Simulation summary

Q: What does r²SCAN give for Cu2MgSn3S8 (R-3m)?
A: The elastic stiffness C11 is 147 GPa, the elastic stiffness C12 is 54.1 GPa, the elastic stiffness C13 is 37.9 GPa, the elastic stiffness C33 is 107 GPa, the elastic stiffness C44 is 30.6 GPa and the elastic stiffness C14 is 11.4 GPa.